formula, space group, functional, result
BaCa2NP, Cc, r2SCAN meta-GGA, maximum thickness-extensional electromechanical coupling coefficient k_t² 13.0 %; largest longitudinal piezoelectric strain constant d33* 25.0 pC/N; highest longitudinal piezoelectric stress constant 1.44 C/m²; maximum piezoelectric voltage constant g33 over all directions 103.9 mV m/N; hydrostatic piezoelectric coefficient dh 17.8 pC/N; maximum shear piezoelectric coefficient over all crystal orientations 37.5 pC/N
AlI4Li, I-4, r²SCAN+rVV10, maximum thickness-extensional electromechanical coupling coefficient k_t² 0.6 %; largest longitudinal piezoelectric strain constant d33* 6.0 pC/N; max. longitudinal piezoelectric e coefficient 0.07 C/m²; largest g33 over all crystal orientations 142.0 mV m/N; hydrostatic piezoelectric coefficient dh 0.0 pC/N; maximum shear piezoelectric coefficient over all crystal orientations 20.9 pC/N
gamma-Ag3IS, -, r2SCAN meta-GGA, maximum thickness-extensional electromechanical coupling coefficient k_t² 1.1 %; largest longitudinal piezoelectric strain constant d33* 11.1 pC/N; highest longitudinal piezoelectric stress constant 0.30 C/m²; maximum piezoelectric voltage constant g33 over all directions 85.3 mV m/N; hydrostatic piezoelectric coefficient dh 4.0 pC/N; maximum shear piezoelectric coefficient over all crystal orientations 22.2 pC/N
Ca2NPSr, Cc, r2SCAN meta-GGA, maximum thickness-extensional electromechanical coupling coefficient k_t² 12.2 %; largest longitudinal piezoelectric strain constant d33* 22.8 pC/N; highest longitudinal piezoelectric stress constant 1.86 C/m²; maximum piezoelectric voltage constant g33 over all directions 73.1 mV m/N; hydrostatic piezoelectric coefficient dh 14.2 pC/N; maximum shear piezoelectric coefficient over all crystal orientations 26.4 pC/N